An O atom (bonded to 1 In and 2 Ga; 3.04 Å from the defect) at interstitial H (charge -1; as H on metal; nearest metals Zn at 1.6 Å, In at 2.1 Å, Ga at 2.4 Å, Ga at 3.1 Å and Ga at 3.2 Å) in amorphous phase of In-Ga-Zn-O with 1:3:2 cation stoichiometry was studied in DFT-r2SCAN (remark: not checked against measurements; a learned potential made the glass; usually not the lowest form at this charge; includes a lasting rearrangement of the glass; without the cell's charged background, about 0.2 eV higher per unit of positive charge; with the core hole its sign may differ), where its initial-state chemical shift of the O 1s binding energy from its mean in the defect-free film equals 0.17 eV and its initial-state O 1s core-level binding energy shift relative to the same atom in the defect-free structure equals 0.16 eV.

Within r2SCAN+rVV10, the etch step (*Ge)3GeH + HBr(g) → (*Ge)3GeBr + H2(g) (HBr replacing H) on Ge(111) with a monolayer of H (one on each outermost Ge atom) (periodic slab with a lateral area of 1.25 nm²) (remark: this method missed its lab check on barriers) is found to have an E(TS) − E(adsorbed reactants) of 1.01 eV, a TS energy relative to isolated reactants of 0.87 eV, a reverse activation barrier with respect to the adsorbed final state of 1.82 eV and an overall activation energy (maximum energy rise from any state to any later state, desorption included) of 1.01 eV.